compound	symmetry	case	functional	remark	result
LiF	Fm-3m, no. 225	brittle cleavage parallel to the (211) crystallographic plane, separated between two adjacent mixed Li–F layers, originally 0.81 Å apart	r²SCAN	not checked against measurements; the clean faces are a reconstruction, which may need heat to form	relaxed W<sub>sep</sub> (1×1 cell, total for the two surfaces) 2.09 J m⁻²
Ir	Fm-3m, no. 225	brittle cleavage on a (111) plane containing an interstitial hydrogen layer, H coverage of the plane 15.63 atoms nm⁻² or 1 per primitive 1×1 cell, no net cell charge, cleavage through a 2.22 Å interlayer gap	RPBE on rescaled r2SCAN geometries	not checked against measurements	relaxed work of separation W<sub>sep</sub> (both surfaces combined) 0.816 J m⁻²
Cu	Fm-3m, no. 225	(100) cleavage with Ca replacing Cu atoms at the fracture plane, Ca areal density 3.92 nm⁻², i.e. 1 per 4 in-plane primitive cells, uncharged cell, interlayer spacing 1.79 Å at the cut	r2SCAN+rVV10 on r2SCAN geometries	not checked against measurements	relaxed work of separation W<sub>sep</sub> (both surfaces combined) 2.31 J m⁻²
Mg	P6<sub>3</sub>/mmc, no. 194	brittle cleavage parallel to the (10-10) crystallographic plane, cut across the 1.83 Å interlayer gap	RPBE on rescaled r2SCAN geometries	not checked against measurements	relaxed W<sub>sep</sub> (1×1 cell, total for the two surfaces) 1.162 J m⁻²; rigid decohesion energy (sum over both surfaces, no relaxation) 1.182 J m⁻²; critical stress σ<sub>c</sub> for rigid cleavage, estimated at the r²SCAN peak-stress opening 6.67 GPa